Calculated properties

With DFT (r2SCAN), we obtain for Fe$_{5}$MnTa$_{6}$ [Immm, #71] a shear modulus of elasticity of 86.5 GPa, a Young's modulus E of 229 GPa, a Poisson ratio of 0.33, a density of 13.7 g cm⁻³, a hydrostatic bulk modulus of 219 GPa and a universal anisotropy index A^U of 0.03.

With DFT (r2SCAN), we obtain for Pt3CuGa [C2/c] an imaginary part of the dielectric constant due to interband transitions at 3 eV of 12 and an imaginary part of the dielectric constant due to interband transitions at 5 eV of 6.6.